Computed values

crystal; symmetry; case; functional; result; experiment
LuMg₃ (111) surface; Pm-3m; 10.4 Å thin film; LDA; "average nearest-neighbor distance 3.100 Å; film thickness measured between the outermost atomic centers 7.901 Å; shortest interatomic distance d_min 3.084 Å"; -
pyrargyrite (silver orthothioantimonite); R3c; Mg(Sb), site fraction 1/4; PBE; "calculated largest eigenvalue gap in the neighborhood of the Fermi level 1.065 eV; calculated highest occupied to lowest unoccupied eigenvalue gap 0.000 eV"; undoped Ag3SbS3 (pyrargyrite, R3c): band gap = 1.8 eV